Computed values

LDA predicts that trigonal HfCrAs$_{2}$ [P-3m1, trigonal] (biaxially strained by +2% in the (0001) plane) has a D(E) averaged from about 0.4 eV below to about 0.4 eV above E$_{F}$ of 0.569 states/eV per atom and a highest spin magnetic moment among all atomic sites of 2.644 μB.